We ran HSEsol on a freestanding sheet of FTl and found that its theoretical band gap is 4.5 eV.

We ran mTASK on rhombohedral Ge$_{2}$O$_{6}$SrZn (space group R-3) and found that its theoretical band gap is 5.3 eV.

We ran PBEsol on monoclinic Cu$_{2}$Fe$_{2}$O$_{6}$Te (space group C2/m) and found that its volume is 11 Å³ per atom.

We ran r2SCAN on MnFePd2 (space group I4/mmm) (on the lattice of TiFePd2) and found that its net moment is 2.0 μB per atom.

We ran PET-MAD-S 1.6+D3(BJ) (machine-learned potential) on trigonal As$_{4}$HgMg$_{4}$Zn (space group P3m1) (-4.5% uniaxial strain along [0001], other dimensions held) and found that its energy relative to the unstrained cell is 14.98 meV/atom and its uniaxial stress, positive in tension is -5.395 GPa.

We ran LDA on tetragonal Pt$_{3}$Zr$_{2}$ (space group I4/mmm) and found that its density of states within about 0.2 eV of the Fermi level is 0.525 states/eV per atom.

When orthorhombic Mo$_{2}$Si$_{4}$TaTi (space group Pmm2) is calculated with r2SCAN (remark: doubtful), the density of states within about 0.2 eV of the Fermi level is 0.403 states/eV per atom.

We ran PBEsol on Ag2HgGeO4 (space group Aem2) and found that its energy of formation is -0.7 eV per atom.

When cubic AlCo$_{2}$Mn (space group Pm-3m) is calculated with PBEsol+DMFT, the theoretical band gap is 0.0 eV.

When cubic Ca$_{2}$O$_{7}$Ta$_{2}$ (space group Fd-3m) (+1% uniaxial strain along [110]) is calculated with PBEsol, the mean electron mass is 0.69 electron masses.

When tetragonal Co$_{2}$MnPdPt$_{2}$ (space group P4mm) is calculated with PBEsol, the density is 14.30 g/cm³, the mean distance to the nearest neighbour is 2.540 Å, the lattice constant a is 2.695 Å, the lattice constant c is 10.70 Å and the mean distance from the Pt site to its first shell of neighbours is 2.709 Å.

When rhombohedral CdI$_{6}$K$_{2}$Sn (space group R3) (-2% biaxial strain in the (0001) plane) is calculated with MGGAC, the mean electron mass is 0.37 electron masses.

When monoclinic PtSe$_{4}$Ta (space group P2/m) is calculated with rev-vdW-DF2, the volume is 23 Å³ per atom.

We ran r2SCAN on trigonal MoPt$_{3}$Si$_{5}$ (space group P3m1) and found that its lattice constant a is 3.952 Å, its lattice constant c is 10.81 Å, its density is 9.328 g/cm³ and its mean distance to the nearest neighbour is 2.463 Å.

We ran PBEsol on wurtzite BeO (space group P6$_{3}$mc) (-2.4% uniaxial strain along [1-100]) and found that its mean electron mass is 0.60 electron masses.

When orthorhombic AgCd$_{2}$GaO$_{4}$ (space group Ama2) is calculated with BLYP (remark: doubtful: it includes the strain energy of another functional's geometry), the energy relative to the I-42m order is 39.07 meV/atom.

When tetragonal Cu$_{9}$GeIn$_{2}$ (space group P4/mmm) (-1% biaxial strain in the (110) plane) is calculated with HSE06, the volume is 14 Å³ per atom.

When Ga2Al2NP3 (space group Cm) (+2% biaxial strain in the (100) plane) is calculated with PBEsol, the volume is 18 Å³ per atom.

When SrSiTaVO8 (space group P3) is calculated with mBEEF (remark: doubtful), the hole mass (harmonic mean over directions) is 2.154 m_e.

When tetragonal Al$_{3}$Ni$_{4}$W (space group I4/mmm) is calculated with r2SCAN, the density is 8.419 g/cm³, the mean distance to the nearest neighbour is 2.508 Å, the lattice constant a is 4.183 Å, the lattice constant c is 11.26 Å and the mean distance from the Ni site to its 8 nearest neighbours is 2.521 Å.

We ran PBEsol on trigonal Ag$_{2}$NaSe$_{2}$Tl (space group P-3m1) and found that its shear modulus (Hill average) is 15.04 GPa, its Young's modulus (Hill average) is 39.82 GPa, its elastic constant C11 is 91.34 GPa, its elastic constant C12 is 57.15 GPa, its elastic constant C13 is 23.44 GPa and its elastic constant C33 is 29.28 GPa.

We ran r²SCAN+SOC on hexagonal CuHf$_{6}$Te$_{2}$ (space group P-62m) and found that its density of states within about 0.2 eV of the Fermi level is 0.439 states/eV per atom.

We ran r2SCAN on orthorhombic Pb$_{6}$S$_{2}$SeTe$_{3}$ (space group Pmmm) and found that its volume is 32 Å³ per atom.

We ran LDA on hexagonal Ni$_{2}$SbSn (space group P-6m2) (+0.75% biaxial strain in the (11-20) plane) and found that its density of states within about 0.2 eV of the Fermi level is 0.514 states/eV per atom and its mean Fermi velocity is 6.285 10⁵ m/s.

We ran rev-vdW-DF2 on ZrV3S5Te3 (space group P3m1) (remark: doubtful) and found that its density of states within about 0.4 eV of the Fermi level is 0.690 states/eV per atom, its spin polarisation near the Fermi level is -8.40 % and its largest spin moment on one atom is 0.698 μB.

We ran mBEEF on trigonal Cl$_{6}$CrCuRb$_{2}$ (space group P-3m1) (spins up-up-down) (remark: doubtful: the run may have ended in a false, metastable or unconverged electronic or spin state) and found that its largest spin moment on one atom is 2.980 μB and its energy relative to the parallel start is 0.523 meV per Cr atom.

We ran PBEsol on rhombohedral C$_{5}$Si$_{4}$Ti (space group R3m) and found that its lowest optical phonon at the zone centre (negative if imaginary) is 102.2 cm⁻¹.

We ran r2SCAN on rhombohedral Al$_{7}$As$_{2}$Sb$_{5}$ (space group R3m) (+1% biaxial strain in the (0001) plane) and found that its theoretical band gap is 0.8 eV.

When trigonal As$_{2}$In$_{3}$Sb (space group P-3m1) (-1.2% uniaxial strain along [0001]) is calculated with HSE06, the theoretical band gap is 0.0 eV.

When tetragonal Ag$_{2}$CuInS$_{4}$ (space group I-42m) is calculated with PET-OMat-S (machine-learned potential), the elastic constant C44 is 20.33 GPa, the Poisson's ratio (Hill average) is 0.400, the longitudinal speed of sound in a polycrystal is 4.041 km/s, the transverse speed of sound in a polycrystal is 1.651 km/s and the elastic Debye temperature is 197.2 K.

We ran r2SCAN on rhombohedral CdGa$_{4}$SSb$_{4}$ (space group R3m) and found that its energy of formation is -0.3 eV per atom.

When trigonal C$_{5}$Sn$_{4}$W (space group P3m1) is calculated with r²SCAN+rVV10, the energy of formation is 0.8 eV per atom.